Simulation summary

Task: estimate the r2SCAN result for Ni2Ag2Cu3Al3 in Cm (at 12 GPa).
Answer: longest center-to-vertex distance in the Cu coordination polyhedron 2.860 Å and volume change -7.453 %

Q: What does r2SCAN give for orthorhombic BaCu₂Se₂ (biaxially strained by +2.4% in the (001) plane)?
A: The longest center-to-vertex distance in the Cu coordination polyhedron is 2.836 Å and the strain along the (001) plane normal is -1.704 %.

Q: What does r2SCAN give for ZrCuAl in Imma (+1.5% uniaxial strain along [010])?
A: The longest center-to-vertex distance in the Cu coordination polyhedron is 2.579 Å and the mean ε_trans is -0.300 %.

Q: What does r2SCAN give for HfScCu₂Si₂ in P2₁/m (biaxially strained by -1.2% in the (100) plane)?
A: The longest center-to-vertex distance in the Cu coordination polyhedron is 3.042 Å and the strain along the (100) plane normal is 0.801 %.

Task: estimate the r2SCAN+D3(BJ) result for CuBi in Pmma (biaxially strained by -2% in the (001) plane).
Answer: longest center-to-vertex distance in the Cu coordination polyhedron 3.178 Å and strain along the (001) plane normal 1.441 %

Q: What does r2SCAN give for Pt₃AgCu₄ in Pmm2 (uniaxial strain ε = -2% along [010])?
A: The longest center-to-vertex distance in the Cu coordination polyhedron is 2.874 Å and the mean ε_trans is 0.857 %.

Q: What does r2SCAN give for Sc3CuO in Cmcm (at 6 GPa)?
A: The longest center-to-vertex distance in the Cu coordination polyhedron is 2.942 Å and the volume change is -4.993 %.

Task: estimate the r2SCAN result for Sr₂Cu₂O₅ in Pbam (uniaxial strain ε = -1.2% along [100]).
Answer: longest center-to-vertex distance in the Cu coordination polyhedron 2.075 Å and mean ε_trans 0.328 %